| formula | space group | theory | remark | ΔEf [eV atom⁻¹] |
|---|---|---|---|---|
| Mg2Zn4SSe5 | P3m1 | LDA | doubtful: it includes the strain energy of another functional's geometry | -0.9 |